First-principles data

- carborundum (SiC) (space group F4̄3m), slip by 1/6[11-2] on (111), glide-type plane, not shuffle: DFT-r2SCAN (remark: not checked against measurements) unstable stacking fault energy γ_usf with relaxation only normal to the slip plane 3069 mJ/m², u_max/u_slip on the γ-line, with relaxation only perpendicular to the slip plane 0.5, peak restoring shear stress from the GSFE curve, normal-only relaxation 54.93 GPa, GSFE at full slip (normal relaxation only) 16.4 mJ/m²
- zinc monosulfide (ZnS) (space group P6₃mc), slip by 1/3[-1-123] on (11-22), slip between atomic layers separated by 1.22 Å: LDA on r2SCAN geometries (remark: not checked against measurements) γus (normal and lateral relaxation) 1341 mJ/m²